Relaxed structures from a DFT study of La on Zr's site next to La on Zr's site in HfZrO4 (Pc); polar orthorhombic phase, Hf and Zr in alternate (001) planes

They can include metastable forms, forms that only their symmetry keeps from distorting, and reference structures, such as a clean host or a free molecule. Many lattices were held, and may come from another functional. Learned potentials proposed many of the starting structures, and made any amorphous part.

A supercell with the defect (24 Hf, 2 La, 96 O and 22 Zr atoms, charge -1, net moment 1 μB), relaxed in HSE06:
144
Lattice="-5.2731 -10.1022 5.0861 -5.25 5.0511 -10.1482 5.2808 -5.0511 -10.1641" pbc="T T T"
La -0.012 -1.236 -17.719
O -1.374 -4.826 -16.522
O -1.452 0.233 -16.383
O -0.776 -2.246 -15.664
Hf -2.485 -6.16 -15.381
Hf 0.26 -3.873 -15.214
Hf -2.452 -1.177 -15.17
O -3.821 -5.164 -14.03
O -1.182 -4.846 -13.92
O -3.83 -0.172 -13.946
O -1.196 0.17 -13.903
O -4.638 -7.801 -13.523
O -1.865 -6.74 -13.48
O -4.555 -2.863 -13.416
O 0.716 -2.925 -13.379
O -1.968 -2.156 -13.285
Zr -5.446 -6.208 -12.684
Zr -2.794 -3.879 -12.651
Zr 2.528 -3.851 -12.66
Zr -0.137 -1.193 -12.669
Zr -2.767 1.185 -12.672
La -2.625 -8.742 -12.632
Zr -0.003 -6.21 -12.611
O -4.036 -5.215 -11.424
O 1.276 -5.202 -11.366
O 3.886 -4.893 -11.447
O -1.343 -4.844 -11.379
O -4.009 -0.209 -11.42
O -1.385 0.184 -11.39
O -1.233 -10.028 -11.33
O -3.912 -10.164 -11.21
O -0.799 -7.323 -10.963
O -6.001 -7.233 -10.871
O 1.932 -2.851 -10.855
O -5.963 -2.191 -10.851
O -3.339 2.196 -10.89
O -3.338 -2.893 -10.819
O -0.675 -2.183 -10.822
O -3.444 -7.768 -10.606
Hf 0.206 -8.962 -10.166
Hf -2.425 -1.204 -10.161
Hf -5.063 1.133 -10.18
Hf -2.434 -11.26 -10.133
Hf -5.092 -8.89 -10.056
Hf -2.425 -6.17 -10.087
Hf 2.831 -6.211 -10.146
Hf -5.089 -3.88 -10.131
Hf 0.201 -3.858 -10.11
O 3.954 -4.741 -8.958
O -1.218 -9.913 -8.864
O 1.407 -5.262 -8.866
O -3.843 -5.232 -8.877
O -6.474 -4.872 -8.885
O -1.188 -4.857 -8.854
O -3.814 -0.336 -8.901
O -6.466 0.14 -8.917
O -1.198 0.173 -8.887
O -3.834 -10.319 -8.79
O 3.242 -7.302 -8.454
O -1.933 -12.291 -8.358
O 0.649 -7.944 -8.365
O -7.192 -7.233 -8.355
O -4.5 1.911 -8.413
O -1.935 -7.193 -8.29
O -4.585 -2.92 -8.295
O 0.707 -2.886 -8.322
O -7.202 -2.173 -8.332
O -1.912 -2.197 -8.333
O -4.604 -7.965 -8.208
Zr 2.449 -8.909 -7.657
Zr -0.176 -11.3 -7.617
Zr -2.788 -8.912 -7.581
Zr -5.433 -6.234 -7.59
Zr -0.14 -6.238 -7.58
Zr -8.055 -3.881 -7.628
Zr -2.781 -3.865 -7.594
Zr 2.495 -3.875 -7.598
Zr -5.403 -1.19 -7.624
Zr -0.142 -1.191 -7.609
Zr -2.768 1.121 -7.65
O 1.208 -10.273 -6.382
O -9.304 -5.214 -6.388
O -4.033 -10.295 -6.293
O -1.403 -9.91 -6.321
O -4.032 -5.254 -6.329
O 1.214 -5.222 -6.318
O -6.673 -4.855 -6.343
O -1.411 -4.859 -6.319
O -4.01 -0.206 -6.322
O -1.398 0.154 -6.331
O -3.423 2.248 -5.859
O -0.752 -12.3 -5.84
O 1.885 -7.887 -5.839
O -5.981 -7.254 -5.796
O -0.715 -7.224 -5.759
O -3.344 -2.865 -5.78
O -8.617 -2.823 -5.811
O 1.885 -2.836 -5.78
O -6.003 -2.187 -5.794
O -0.722 -2.199 -5.786
O -3.333 -7.925 -5.742
Hf 0.176 -13.979 -5.083
Hf -2.458 -11.267 -5.053
Hf -5.084 -8.932 -5.076
Hf 0.181 -8.914 -5.077
Hf -7.703 -6.219 -5.063
Hf -2.445 -6.224 -5.062
Hf -5.07 -3.881 -5.104
Hf 0.186 -3.872 -5.068
Hf -2.431 -1.186 -5.072
O -9.059 -5.161 -3.944
O -6.332 -4.982 -3.871
O -3.854 -10.287 -3.801
O -1.218 -9.892 -3.813
O -3.787 -5.21 -3.812
O -1.187 -4.874 -3.812
O -3.801 -0.186 -3.782
O -1.194 0.172 -3.815
O -4.572 -7.946 -3.265
O -4.645 -2.883 -3.273
O 0.693 -2.884 -3.255
O -1.95 -2.184 -3.271
O -1.997 -12.213 -3.22
O -7.233 -7.229 -3.248
O -1.942 -7.218 -3.242
Zr -2.799 -8.92 -2.532
Zr -5.395 -6.273 -2.514
Zr -0.157 -6.234 -2.542
Zr -2.783 -3.879 -2.538
Zr -0.148 -1.189 -2.533
O -4.045 -10.288 -1.264
O -3.985 -5.256 -1.265
O -1.409 -4.869 -1.276
O -1.424 -9.887 -1.245
O -3.429 -2.805 -0.784
O -3.366 -7.914 -0.716
O -6.028 -7.326 -0.719
O -0.725 -2.208 -0.706
Hf -2.462 -11.282 -0.007
Hf -5.091 -8.948 0.006
Hf -2.447 -6.235 -0.005
O -3.844 -10.294 1.248
O -3.858 -5.241 1.239
O -4.581 -7.926 1.802
